Calculated properties

[hybrid DFT (HSE06)] AlIn5Te3Se3, isolated sheet: computed energy band gap = 2.18 eV
[hybrid DFT (HSE06)] GaP, (110) slab, 21.1 Å film: computed energy band gap = 1.71 eV [observed: bulk GaP (zinc blende, F-43m): band gap = 2.26 eV (indirect)]
[optB88-vdW] Ge2Sb2Te5 [Cm], (010) surface, 6.0 Å film: computed energy band gap = 0.55 eV [observed: bulk Ge2Sb2Te5 (hexagonal, P-3m1): optical gap = 0.5 eV]
[DFT (PBE)] ZrHf2SiO8 [Pmmm]: computed energy band gap = 1.95 eV